First-principles data

[WC] KAlSbH (space group R3m): volume = 26 Å3/atom
[LDA] rock-salt MgSe (space group Fm-3m), -3% uniaxial strain along [111], other dimensions held (remark: without LO-TO splitting): highest phonon wavenumber at q = 0 (without LO–TO splitting) = 218 cm^-1
[HSE06] Cd4SeTe3 (space group Pm, no. 6), -0.5% (001) biaxial strain (remark: without LO-TO splitting): highest phonon wavenumber at q = 0 (without LO–TO splitting) = 172 cm^-1
[HSE06] MgHg2Zn2Se5 (space group I-4m2) (remark: without LO-TO splitting): highest phonon wavenumber at q = 0 (without LO–TO splitting) = 314 cm^-1
[rVV10] BiN2F5 (space group Immm, no. 71), +2.4% shear, axes [010] and [100]: lowest q = 0 optical phonon frequency ν_opt (minus sign if imaginary) = 39.61 cm^-1
[HSE06] Sr2SeH2 (space group I4/mmm, no. 139): theoretical direct gap Eg,dir = 3.240 eV
[PBEsol] MnO (space group P4_2/mmc, no. 131) (remark: not the ground state): theoretical density = 5.468 g/cm³, average nearest-neighbour interatomic distance = 1.928 angstrom, unit-cell edge length a = 2.936 angstrom, c = 4.999 angstrom, mean distance d_avg of the 4 nearest atoms from the Mn site = 1.928 angstrom; vs observed: MnO (Fm-3m): density 5.37 g/cm³ (296 K)
[rVV10] YSbOS2 (space group P4/nmm, no. 129), with the lattice vectors of BiSbOS2: lowest q = 0 optical phonon frequency ν_opt (minus sign if imaginary) = -155.3 cm^-1
[r2SCAN] CuGaSn (space group F-43m, no. 216): electrical resistivity at 300 K = 9 μΩ·cm
[rev-vdW-DF2] Ca2PdSi (space group Amm2): theoretical band-gap energy = 0.0 eV
[TM] W3Mo (space group P4/mmm, no. 123): volume = 16 Å3/atom
[optB88-vdW] Hf2ZrSeTe5 (space group P3m1): D(E) averaged from about 0.2 eV below to about 0.2 eV above EF = 0.213 states/eV per atom
[PBEsol] KSrBi (space group F-43m, no. 216): volume = 44 Å3/atom
[PBEsol] AlBiO4 (space group Cmmm, no. 65) (remark: without LO-TO splitting): highest phonon wavenumber at q = 0 (without LO–TO splitting) = 690 cm^-1
[HSE06] Pt3Cd (space group Cmmm, no. 65): volume = 16 Å3/atom
[RPA@r²SCAN] B2CSe (space group I-42d, no. 122): heat of formation = 0.0 eV/atom